{"compound": "diamond cubic Si", "space_group": "Fd-3m", "system": "Au on Si's site next to Ge on Si's site, net spin 2 μB at charge +1 and 3 μB at charge 0", "method": "r2SCAN + one-dimensional multiphonon theory with HSE06 coupling", "remark": "the spin is unsure; from an extrapolated curve; such values missed their lab check badly, and real capture can be far faster", "direct multiphonon-emission cross section for valence-band hole capture at 300 K, q = 0 [cm²]": 4.9e-15}
{"compound": "4H-silicon carbide", "space_group": "No. 186", "system": "Cl substituting for C complexed with vanadium substituting for Si, on the hexagonal C and hexagonal Si sites, magnetic moment 2 μB in the 0 charge state and 3 μB in the -1 state, metastable configuration at charge 0", "method": "HSE06 + one-dimensional multiphonon theory", "remark": "the spin is unsure; depends on the cell's size; such values missed their lab check badly, and real capture can be far faster", "direct multiphonon-emission cross section for conduction-band electron capture at 300 K, q = 0 [cm²]": 3.9e-14, "direct multiphonon-emission cross section for conduction-band electron capture at 150 K, q = 0 [cm²]": 5.4e-14, "direct multiphonon-emission cross section for conduction-band electron capture at 450 K, q = 0 [cm²]": 3.2e-14, "direct multiphonon electron capture coefficient at 300 K for the defect in charge state 0 [cm³/s]": 7.7e-07, "E_σ for electron capture near 300 K, initial charge state q = 0 [eV]": -0.01}
{"compound": "HfZrO₄ (HZO)", "space_group": "No. 7", "system": "V_O–V_Zr, 1Hf+2Zr-coordinated O site (mean 2.11 Å), net spin polarization 1 μB in the +1 charge state and 0 μB in the 0 charge state, +1 state taken in its metastable configuration", "method": "HSE06 + one-dimensional multiphonon theory", "remark": "the carrier changes its orbital on the way; the host also self-traps holes; from an extrapolated curve; other routes probably dominate; such values missed their lab check badly, and real capture can be far faster", "direct multiphonon-emission cross section for valence-band hole capture at 300 K, q = 0 [cm²]": 4.5e-18, "direct multiphonon-emission cross section for valence-band hole capture at 150 K, q = 0 [cm²]": 6.6e-18, "direct multiphonon-emission cross section for valence-band hole capture at 450 K, q = 0 [cm²]": 3.5e-18, "C_p (300 K, direct multiphonon capture, defect charge q = 0 before capture) [cm³/s]": 3.3e-11, "thermal activation energy of σ_p near 300 K, hole capture by the defect in charge state 0 [eV]": -0.02}
{"compound": "tetragonal STO", "system": "point defect V_Ti, total magnetic moment 1 μB for q = -1 and 0 μB for q = -2, metastable configuration at q = -2", "method": "HSE06 + one-dimensional multiphonon theory", "remark": "one charge is never the lowest (negative U); depends on the cell's size; may include a distortion of the host itself; from an extrapolated curve; other routes probably dominate; depends on where the coupling is taken; such values missed their lab check badly, and real capture can be far faster", "direct multiphonon-emission cross section for valence-band hole capture at 300 K, q = -2 [cm²]": 2.7e-17, "direct multiphonon-emission cross section for valence-band hole capture at 150 K, q = -2 [cm²]": 4e-17, "direct multiphonon-emission cross section for valence-band hole capture at 450 K, q = -2 [cm²]": 2.2e-17, "C_p (300 K, direct multiphonon capture, defect charge q = -2 before capture) [cm³/s]": 1.8e-10, "thermal activation energy of σ_p near 300 K, hole capture by the defect in charge state -2 [eV]": -0.01}
{"compound": "sinoite (disilicon dinitride oxide)", "system": "point defect Ge_Si, total spin moment of 1 μB in the -1 charge state and 0 μB in the -2 charge state", "method": "HISS + one-dimensional multiphonon theory with HSE06 coupling", "remark": "one charge is never the lowest (negative U); it has rearranged away from the named sites; the same atoms are lower as another defect; one vibration describes it poorly; depends on where the coupling is taken; such values missed their lab check badly, and real capture can be far faster", "direct multiphonon-emission cross section for conduction-band electron capture at 300 K, q = -1 [cm²]": 4e-18}
{"compound": "alpha-quartz silica", "space_group": "No. 154", "system": "V_Si–Hᵢ, total magnetization 1 μB (charge 0) and 0 μB (charge -1), defect in a metastable atomic configuration at charges 0 and -1", "method": "HISS + one-dimensional multiphonon theory with HSE06 coupling", "remark": "from an extrapolated curve; other routes probably dominate; such values missed their lab check badly, and real capture can be far faster", "direct multiphonon-emission cross section for valence-band hole capture at 300 K, q = -1 [cm²]": 2.4e-19}
{"compound": "anatase (titanium dioxide)", "system": "point defect N_O, total magnetic moment 1 μB for q = +6 and 0 μB for q = +5, metastable configuration at q = +5", "method": "DD-r2SCAN + one-dimensional multiphonon theory with HSE06 coupling", "remark": "it has rearranged away from the named sites; one charge is never the lowest (negative U); an unsure charge correction; from an extrapolated curve; other routes probably dominate; such values missed their lab check badly, and real capture can be far faster", "direct multiphonon-emission cross section for conduction-band electron capture at 300 K, q = +6 [cm²]": 2.6e-15}
{"compound": "rutile tin dioxide", "space_group": "No. 136", "system": "point defect Zn_Sn, total spin moment of 2 μB in the 0 charge state and 1 μB in the -1 charge state", "method": "DD-r2SCAN + one-dimensional multiphonon theory with HSE06 coupling", "remark": "the same atoms are lower as another defect; the carrier changes its orbital on the way; from an extrapolated curve; near or past the s-wave limit, so it only shows fast capture; such values missed their lab check badly, and real capture can be far faster", "direct multiphonon-emission cross section for valence-band hole capture at 300 K, q = -1 [cm²]": 1.4e-13}
{"compound": "hexagonal germania", "system": "point defect V_O, total magnetic moment 1 μB for q = +1 and 0 μB for q = 0, metastable configuration at q = +1", "method": "HSE06 + one-dimensional multiphonon theory", "remark": "one charge is never the lowest (negative U); such values missed their lab check badly, and real capture can be far faster", "direct multiphonon-emission cross section for valence-band hole capture at 300 K, q = 0 [cm²]": 3.1e-15, "direct multiphonon-emission cross section for valence-band hole capture at 150 K, q = 0 [cm²]": 4.7e-15, "direct multiphonon-emission cross section for valence-band hole capture at 450 K, q = 0 [cm²]": 2.3e-15, "C_p (300 K, direct multiphonon capture, defect charge q = 0 before capture) [cm³/s]": 1.1e-08, "thermal activation energy of σ_p near 300 K, hole capture by the defect in charge state 0 [eV]": -0.02}
{"compound": "wurtzite zinc oxide", "system": "point defect Au_Zn, total spin moment of 1 μB in the +2 charge state and 0 μB in the +1 charge state", "method": "r2SCAN + one-dimensional multiphonon theory with HSE06 coupling", "remark": "one charge would lose its carrier to a band; depends on the cell's size; from an extrapolated curve; other routes probably dominate; such values missed their lab check badly, and real capture can be far faster", "direct multiphonon-emission cross section for conduction-band electron capture at 300 K, q = +2 [cm²]": 5.6e-23}
{"compound": "wurtzite AlN", "space_group": "P63mc", "system": "vacancy of Al next to a vacancy of N, net spin 1 μB at charge +3 and 0 μB at charge +2, in a metastable form at charge +2", "method": "r2SCAN + one-dimensional multiphonon theory with HSE06 coupling", "remark": "the spin is unsure; may be a broken-symmetry spin state; one charge would lose its carrier to a band; the repulsion is overstated; such values missed their lab check badly, and real capture can be far faster", "direct multiphonon-emission cross section for valence-band hole capture at 300 K, q = +2 [cm²]": 6.2e-24}
{"compound": "cubic Y2O3", "space_group": "Ia-3", "system": "interstitial H, net spin 1 μB at charge 0 and 0 μB at charge -1, in a metastable form at charge 0", "method": "r2SCAN + one-dimensional multiphonon theory with HSE06 coupling", "remark": "one charge is never the lowest (negative U); the host also self-traps holes; from an extrapolated curve; near or past the s-wave limit, so it only shows fast capture; such values missed their lab check badly, and real capture can be far faster", "direct multiphonon-emission cross section for valence-band hole capture at 300 K, q = -1 [cm²]": 8.7e-14}
{"compound": "cubic indium phosphide", "space_group": "No. 216", "system": "point defect Ti_In, total spin moment of 0 μB in the +1 charge state and 1 μB in the 0 charge state", "method": "HISS + one-dimensional multiphonon theory with HSE06 coupling", "remark": "depends on where the coupling is taken; such values missed their lab check badly, and real capture can be far faster", "direct multiphonon-emission cross section for valence-band hole capture at 300 K, q = 0 [cm²]": 2.7e-19}
{"compound": "InGaZnO4", "space_group": "P2/m", "system": "W on In's site next to a vacancy of Zn, with its cations ordered, on the In site with 6 O neighbours at a mean 2.19 Å, net spin 0 μB at charge +1 and 1 μB at charge 0", "method": "HISS + one-dimensional multiphonon theory with HSE06 coupling", "remark": "other routes probably dominate; such values missed their lab check badly, and real capture can be far faster", "direct multiphonon-emission cross section for conduction-band electron capture at 300 K, q = +1 [cm²]": 1.4e-14}
{"compound": "monoclinic hafnia", "system": "Ti_Hf–Nᵢ, total magnetic moment 0 μB for q = +1 and 1 μB for q = 0, metastable configuration at q = 0", "method": "r2SCAN + one-dimensional multiphonon theory with HSE06 coupling", "remark": "one charge is never the lowest (negative U); from an extrapolated curve; other routes probably dominate; such values missed their lab check badly, and real capture can be far faster", "direct multiphonon-emission cross section for conduction-band electron capture at 300 K, q = +1 [cm²]": 8.8e-16}
{"compound": "CuAu-I ordered InGaAs2", "space_group": "P-4m2", "system": "As on Ga's site, net spin 1 μB at charge +1 and 0 μB at charge 0", "method": "HISS + one-dimensional multiphonon theory with HSE06 coupling", "remark": "such values missed their lab check badly, and real capture can be far faster", "direct multiphonon-emission cross section for conduction-band electron capture at 300 K, q = +1 [cm²]": 1.2e-13}
{"compound": "h-boron nitride", "space_group": "No. 194", "system": "point defect B_N, total spin moment of 1 μB in the +1 charge state and 0 μB in the 0 charge state", "method": "HISS + one-dimensional multiphonon theory with HSE06 coupling", "remark": "one vibration describes it poorly; depends on where the coupling is taken; such values missed their lab check badly, and real capture can be far faster", "direct multiphonon-emission cross section for valence-band hole capture at 300 K, q = 0 [cm²]": 7.5e-15}
{"compound": "zinc-blende GaP", "space_group": "F-43m", "system": "Nb on Ga's site, net spin 2 μB at charge 0 and 1 μB at charge -1", "method": "HSE06 + one-dimensional multiphonon theory", "remark": "the spin is unsure; from an extrapolated curve; such values missed their lab check badly, and real capture can be far faster", "direct multiphonon-emission cross section for conduction-band electron capture at 300 K, q = 0 [cm²]": 2.4e-15, "direct multiphonon-emission cross section for conduction-band electron capture at 150 K, q = 0 [cm²]": 3.5e-15, "direct multiphonon-emission cross section for conduction-band electron capture at 450 K, q = 0 [cm²]": 1.8e-15, "direct multiphonon electron capture coefficient at 300 K for the defect in charge state 0 [cm³/s]": 4.5e-08, "E_σ for electron capture near 300 K, initial charge state q = 0 [eV]": -0.02}
{"compound": "beta-silicon nitride", "space_group": "No. 176", "system": "point defect C_Si, total spin moment of 1 μB in the -1 charge state and 0 μB in the -2 charge state", "method": "DD-r2SCAN + one-dimensional multiphonon theory with HSE06 coupling", "remark": "one charge is never the lowest (negative U); from an extrapolated curve; other routes probably dominate; such values missed their lab check badly, and real capture can be far faster", "direct multiphonon-emission cross section for valence-band hole capture at 300 K, q = -2 [cm²]": 6.1e-21}
{"compound": "wurtzite gallium nitride", "space_group": "No. 186", "system": "Cd_Ga–Cd_Ga, total spin moment of 3 μB in the +1 charge state and 2 μB in the 0 charge state", "method": "r2SCAN + one-dimensional multiphonon theory with HSE06 coupling", "remark": "the spin is unsure; one charge would lose its carrier to a band; such values missed their lab check badly, and real capture can be far faster", "direct multiphonon-emission cross section for valence-band hole capture at 300 K, q = 0 [cm²]": 5.2e-18}
{"compound": "α-aluminum oxide", "space_group": "No. 167", "system": "point defect As_O, total magnetic moment 0 μB for q = +3 and 1 μB for q = +2, metastable configuration at q = +3", "method": "HSE06 + one-dimensional multiphonon theory", "remark": "it has rearranged away from the named sites; one charge is never the lowest (negative U); the repulsion is overstated; such values missed their lab check badly, and real capture can be far faster", "direct multiphonon-emission cross section for valence-band hole capture at 300 K, q = +2 [cm²]": 7.8e-23, "direct multiphonon-emission cross section for valence-band hole capture at 150 K, q = +2 [cm²]": 1e-24, "direct multiphonon-emission cross section for valence-band hole capture at 450 K, q = +2 [cm²]": 8.5e-22, "C_p (300 K, direct multiphonon capture, defect charge q = +2 before capture) [cm³/s]": 6.2e-16, "thermal activation energy of σ_p near 300 K, hole capture by the defect in charge state +2 [eV]": 0.16}
{"compound": "m-zirconium dioxide", "system": "point defect Nᵢ, total spin moment of 1 μB in the +2 charge state and 0 μB in the +1 charge state", "method": "HISS + one-dimensional multiphonon theory with HSE06 coupling", "remark": "the host also self-traps holes; depends on where the coupling is taken; such values missed their lab check badly, and real capture can be far faster", "direct multiphonon-emission cross section for valence-band hole capture at 300 K, q = +1 [cm²]": 2.7e-17}
{"compound": "β-gallium(III) oxide", "space_group": "No. 12", "system": "F_O–V_Ga, Ga site with 4 O neighbours at a mean 1.84 Å and O site with 3 Ga neighbours at a mean 1.91 Å, magnetic moment 3 μ_B at q = +1 and 2 μ_B at q = 0, metastable configuration at q = 0", "method": "HISS + one-dimensional multiphonon theory with HSE06 coupling", "remark": "the spin is unsure; the host also self-traps holes; other routes probably dominate; such values missed their lab check badly, and real capture can be far faster", "direct multiphonon-emission cross section for valence-band hole capture at 300 K, q = 0 [cm²]": 4.3e-18}
{"compound": "zincblende cadmium telluride", "space_group": "No. 216", "system": "point defect Teᵢ, total spin moment of 1 μB in the +1 charge state and 0 μB in the 0 charge state", "method": "HSE06 + one-dimensional multiphonon theory", "remark": "from an extrapolated curve; such values missed their lab check badly, and real capture can be far faster", "direct multiphonon-emission cross section for valence-band hole capture at 300 K, q = 0 [cm²]": 9.9e-16, "direct multiphonon-emission cross section for valence-band hole capture at 150 K, q = 0 [cm²]": 1.3e-15, "direct multiphonon-emission cross section for valence-band hole capture at 450 K, q = 0 [cm²]": 7.5e-16, "C_p (300 K, direct multiphonon capture, defect charge q = 0 before capture) [cm³/s]": 1.3e-08, "thermal activation energy of σ_p near 300 K, hole capture by the defect in charge state 0 [eV]": -0.02}
{"compound": "zinc-blende GaAs", "space_group": "F-43m", "system": "C on As's site next to a vacancy of Ga, net spin 2 μB at charge -2 and 1 μB at charge -3", "method": "HISS + one-dimensional multiphonon theory with HSE06 coupling", "remark": "the pair isn't bound at some charges; other routes probably dominate; such values missed their lab check badly, and real capture can be far faster", "direct multiphonon-emission cross section for conduction-band electron capture at 300 K, q = -2 [cm²]": 5.7e-20}
{"compound": "gallium antimonide-I", "system": "vanadium substituting for Ga, total spin moment of 2 μB in the 0 charge state and 3 μB in the -1 charge state", "method": "HSE06 + one-dimensional multiphonon theory", "remark": "other routes probably dominate; such values missed their lab check badly, and real capture can be far faster", "direct multiphonon-emission cross section for valence-band hole capture at 300 K, q = -1 [cm²]": 4.8e-18, "direct multiphonon-emission cross section for valence-band hole capture at 150 K, q = -1 [cm²]": 1.2e-20, "direct multiphonon-emission cross section for valence-band hole capture at 450 K, q = -1 [cm²]": 6.6e-17, "C_p (300 K, direct multiphonon capture, defect charge q = -1 before capture) [cm³/s]": 8.4e-11, "thermal activation energy of σ_p near 300 K, hole capture by the defect in charge state -1 [eV]": 0.19}
{"compound": "cubic indium(III) oxide", "system": "point defect Au_In, indium site having 6 oxygen neighbours, mean distance 2.18 Å, excess of spin-up over spin-down worth 1 μB at charge +1 and 0 μB at charge 0, charge 0 relaxed to a metastable form", "method": "DD-r2SCAN + one-dimensional multiphonon theory with HSE06 coupling", "remark": "one charge is never the lowest (negative U); other routes probably dominate; such values missed their lab check badly, and real capture can be far faster", "direct multiphonon-emission cross section for conduction-band electron capture at 300 K, q = +1 [cm²]": 2.8e-15}
{"compound": "MgO", "space_group": "Fm-3m", "system": "C on O's site, net spin 1 μB at charge +3 and 2 μB at charge +2, in a metastable form at charge +2", "method": "HISS + one-dimensional multiphonon theory with HSE06 coupling", "remark": "it has rearranged away from the named sites; one charge is never the lowest (negative U); from an extrapolated curve; such values missed their lab check badly, and real capture can be far faster", "direct multiphonon-emission cross section for conduction-band electron capture at 300 K, q = +3 [cm²]": 7e-16}
{"compound": "cubic zinc telluride", "system": "point defect Co_Zn, total spin moment of 3 μB in the 0 charge state and 2 μB in the -1 charge state", "method": "HSE06 + one-dimensional multiphonon theory", "remark": "from an extrapolated curve; other routes probably dominate; such values missed their lab check badly, and real capture can be far faster", "direct multiphonon-emission cross section for conduction-band electron capture at 300 K, q = 0 [cm²]": 1.1e-20, "direct multiphonon-emission cross section for conduction-band electron capture at 150 K, q = 0 [cm²]": 1.6e-23, "direct multiphonon-emission cross section for conduction-band electron capture at 450 K, q = 0 [cm²]": 3.1e-19, "direct multiphonon electron capture coefficient at 300 K for the defect in charge state 0 [cm³/s]": 3.7e-13, "E_σ for electron capture near 300 K, initial charge state q = 0 [eV]": 0.24}
{"compound": "rhombohedral LaAlO3", "space_group": "R-3c", "system": "vacancy of Al, net spin 1 μB at charge -2 and 0 μB at charge -3", "method": "DD-r2SCAN + one-dimensional multiphonon theory with HSE06 coupling", "remark": "one charge is never the lowest (negative U); the carrier changes its orbital on the way; from an extrapolated curve; near or past the s-wave limit, so it only shows fast capture; such values missed their lab check badly, and real capture can be far faster", "direct multiphonon-emission cross section for valence-band hole capture at 300 K, q = -3 [cm²]": 1.3e-13}
{"compound": "sphalerite (zinc sulphide)", "system": "point defect Co_Zn, total spin moment of 3 μB in the 0 charge state and 2 μB in the -1 charge state", "method": "HISS + one-dimensional multiphonon theory with HSE06 coupling", "remark": "such values missed their lab check badly, and real capture can be far faster", "direct multiphonon-emission cross section for conduction-band electron capture at 300 K, q = 0 [cm²]": 2.3e-16}